Simulation summary

Crystal	Symmetry	Theory	Result
MoNi6Zn	Pmm2	r2SCAN	unscreened Drude plasma frequency ħω_p 2.72 eV; smallest principal value of unscreened ħω_p 2.35 eV; energy of the lowest plasmon mode 14.12 eV; −Re(ε)/Im(ε) at a wavelength of 633 nm 0.28; solar-weighted absorptance of an optically thick sample 32 %; luminous transmittance T$_{lum}$ for a 10 nm thin film 13 %
hexagonal Ba$_{3}$InBi$_{3}$	No. 176	r2SCAN+rVV10	conduction-band density-of-states effective mass 0.33 m_0; 300 K effective density of conduction-band states N$_{C}$ 4.8e+18 cm^-3; ΔE to next CB 0.21 eV; valence-band hole effective mass 0.52 m_0; effective hole mass for density of states calculations 2.4 m_0; effective density of states in the valence band at 300 K 9.4e+19 cm^-3